First-principles data

LDA gives a substitutional phosphorus impurity at the germanium site (P_Ge) (site 3 of 3) in ordered Ge0.25Si0.75 (P3m1, #156) (1-in-9 replacement) (remark: doubtful) a net spin moment of the cell of 0.000 μB and a largest spin moment on one atom of 0.000 μB.
GGA-PBEsol gives a neutral gallium vacancy defect (Vac_Ga) in 3C-GaP (cell size N_atoms = 32) (remark: doubtful: the moment doesn't fit the electron count, so bands are partly filled on this k-mesh) a net spin moment of the cell of 1.889 μB and a largest spin moment on one atom of 0.150 μB.
GGA-PBE gives a substitutional nitrogen impurity at the oxygen site (N_O) (site 5 of 5) in NbO5V (Cc, #9) (with 5% nitrogen) a net spin moment of the cell of 0.999 μB.
vdW-DF-cx predicts that Al substituting for Ni in NiCu2 (Fm-3m) (1 in 8) (remark: doubtful: the moment doesn't fit the electron count, so bands are partly filled on this k-mesh) has a net spin moment of the cell of 0.685 μB and a largest spin moment on one atom of 0.071 μB.